formula & symmetry & functional & remark & formation energy [eV per atom] \\
\hline
Ca$_2$CuAl$_7$ & P4mm & DFT (LDA) & - & -0.29 \\
Ti$_3$Ge & I4/mmm & DFT-PBEsol & - & -0.45 \\
ScAgS$_2$ & P$\bar{3}$m1 & hybrid DFT (HSE06) & doubtful: it includes the strain energy of another functional's geometry & -1.39 \\
CaCo2SiPb & I4mm & r2SCAN+rVV10 & - & -0.20 \\
Y2Rh4GaB3C2 & Amm2 & DFT-PBEsol & - & -0.46 \\
MoW$_2$Ru$_3$Ni$_6$ & C2/m & RPA@r2SCAN & - & 0.01 \\
Zr$_2$Zn & I4/mmm & DFT (LDA) & - & -0.18 \\
TlClBr$_2$ & P1 & DFT (LDA) & doubtful: it includes the strain energy of another functional's geometry & -0.85 \\